TlNbO4 [P2/c, monoclinic] by SevenNet-0+D3(BJ) (machine-learned potential) (remark: without LO-TO splitting) -> highest zone-center phonon frequency 755 cm⁻¹
Ti2Sn3S7Se3 [P3m1, trigonal] by rVV10 -> elastic constant C44 9.28 GPa, Poisson's ratio (Hill average) 0.268
Zr2W3N5 [P-6m2, hexagonal], in the unit cell of Ti2W3N5 by r2SCAN -> density of states within about 0.2 eV of the Fermi level 0.252 states/eV per atom
Mg2HgSTe2 [Imm2, orthorhombic] by PBEsol+D3 -> formation energy -0.7 eV per atom
Mg4CdZnO6 [P2/m, monoclinic] by HISS -> calculated smallest direct gap 5.342 eV
ordered RbCl0.2I0.8 [Immm, orthorhombic] by PBEsol (remark: without LO-TO splitting) -> highest zone-center phonon frequency 114 cm⁻¹
Ca3VO4 [Cmmm] by PET-OMat-S (machine-learned potential) (remark: not the ground state) -> shear modulus (Hill average) 79.43 GPa, Young's modulus (Hill average) 193.2 GPa, highest zone-centre vibration of the computed cell 488.3 cm⁻¹, Poisson's ratio (Hill average) 0.216, longitudinal speed of sound in a polycrystal 7.689 km/s, transverse speed of sound in a polycrystal 4.626 km/s
Cu2TeF6 [P-31m, trigonal] by PBEsol (remark: without LO-TO splitting) -> highest zone-center phonon frequency 348 cm⁻¹
Sr2PbS4 [P21/m, monoclinic] by PBEsol -> mean electron effective mass 0.34 electron masses
Cr2NiPt5 [I4/mmm, tetragonal] by v2-sregTM -> density of states within about 0.4 eV of the Fermi level 1.028 states/eV per atom, spin polarisation near the Fermi level 38.90 %, largest spin moment on one atom 2.823 μB
LaAlSeS [Pm, monoclinic] by LDA -> elastic Debye temperature 337.2 K
HfZn2Si [P4/mmm, tetragonal] by AM05 -> formation energy -0.4 eV per atom
ZnSc2GeN4 [I-4, tetragonal], in the unit cell of ZnSc2SnN4 by HSE06 -> mean distance to the nearest neighbour 2.005 Å, mean distance from the Ge site to its 4 nearest neighbours 1.921 Å
CoNi5 [P4/mmm], -1.6% uniaxial strain along [110] by r2SCAN -> density of states within about 0.2 eV of the Fermi level 1.062 states/eV per atom, spin polarisation near the Fermi level -75.83 %, largest spin moment on one atom 1.983 μB, energy relative to the unstrained cell 1.374 meV/atom, uniaxial stress, positive in tension -2.413 GPa
TiMoInC [P63mc, hexagonal] by r2SCAN -> resistivity from phonons at 300 K (in the basal plane) 25.36 μΩ cm, resistivity from phonons at 300 K (along c) 42.58 μΩ cm, electron-phonon coupling constant λ 0.338, electrons' mean free path at 300 K 6.086 nm
WVGe2Si2 [Amm2, orthorhombic] by HSE06 -> calculated band gap 0.0 eV
PbHOBr [P63mc, hexagonal] by MS2 -> calculated smallest direct gap 3.349 eV
Ga2AlPAs2 [P3m1], at 8 GPa by GFN1-xTB (tight binding) -> volume 21 Å³ per atom
Co4Ni2AlIn5 [I4/mmm] by r2SCAN-L -> volume 15 Å³ per atom
In2AlP2As [I-4m2, tetragonal], 2 GPa by HSE06 -> calculated band gap 1.9 eV
InGa2PSb2 [P3m1, trigonal] by HSE06 (remark: doubtful: it includes the strain energy of another functional's geometry) -> formation energy -0.2 eV per atom
CdZn3S3Te [P3m1, trigonal], [1-100] axis strained uniaxially by -1.5% by PBEsol -> energy relative to the unstrained cell 1.117 meV/atom, uniaxial stress, positive in tension -1.038 GPa
ordered Hg0.25Zn0.75Se [P-43m, cubic] by r2SCAN -> calculated band gap 1.1 eV
NiRh4Al5 [P4/m, tetragonal] by MACE-MPA-0 (machine-learned potential) -> volume 13 Å³ per atom